DFT results

| compound | case | method | remark | result |
|---|---|---|---|---|
| layered hexagonal (held flat) Al0.75Sc0.25N with Ga on 8.33% of the cation sites | clamped to the wurtzite phase's (0001) plane at -3% biaxial strain, one quasi-random Al32Sc12Ga4N48 cell | HSE06 on r2SCAN+rVV10 geometries | this method missed its lab check | calculated bandgap (counting any defect levels) 3.20 eV |
| Zn+V co-substituted AlN in the zinc blende structure (cation site fractions: Zn 4.17%, V 2.08%) | stress-free, one quasi-random Al45Zn2VN48 cell | HSE06 on r2SCAN+rVV10 geometries | this method missed its lab check | calculated bandgap (counting any defect levels) 1.82 eV |
| wurtzite Al0.83Sc0.17N with Y on 16.7% of the cation sites | stress-free, one quasi-random Al32Sc8Y8N48 cell | HSE06 on r2SCAN+rVV10 geometries | this method missed its lab check | calculated bandgap (counting any defect levels) 4.25 eV |
| polar orthorhombic (Pca21) ZrO2 with Y on 6.25% of the cation sites and compensating vacancies on 1.56% of the O sites | (111) film at 0% biaxial strain, one quasi-random Zr30Y2O63 cell, uniform polarization reversal with the polar and spacer layers swapping roles | HSE06 on r2SCAN+rVV10 geometries | - | calculated bandgap (at the transition state) 5.13 eV |
| tetragonal (P42/nmc) phase of ZrO2 doped with Al on 12.5% of cation sites, with 3.12% of the O sites vacant for charge compensation | stress-free, one quasi-random Zr28Al4O62 cell | r2SCAN+rVV10 | not checked against measurements; the tetragonal cell is distorted, and is tetragonal only on average | calculated bandgap (counting any defect levels) 4.26 eV |
| wurtzite Al0.75Sc0.25N doped with 16.7% La on the cation sites | (0001) film at -3% biaxial strain, one quasi-random Al28Sc12La8N48 cell, lowest unconstrained path found for polarization reversal in 48 formula units | HSE06 on r2SCAN+rVV10 geometries | the saddle is unconfirmed | calculated bandgap (at the transition state) 3.19 eV |
| polar orthorhombic (Pca21) ZrO2 with Ga on 6.25% of the cation sites and Nb on 6.25% of the cation sites | stress-free, one quasi-random Zr28Ga2Nb2O64 cell, uniform polarization reversal with the polar and spacer layers swapping roles | HSE06 on r2SCAN+rVV10 geometries | the band's highest image may be no saddle; another path to the same state is lower | calculated bandgap (at the transition state) 5.10 eV |
| wurtzite GaN doped with 33.3% Sc on the cation sites | (0001) film at -3% biaxial strain, one quasi-random Ga32Sc16N48 cell, lowest unconstrained path found for polarization reversal in 48 formula units | HSE06 on r2SCAN+rVV10 geometries | - | calculated bandgap (at the transition state) 3.49 eV |